First-principles data

We ran MGGAC on Zn3Cd3S4Se2 (space group C2/m) and found that its direction-averaged hole mass mh (harmonic mean) is 0.502 m_e.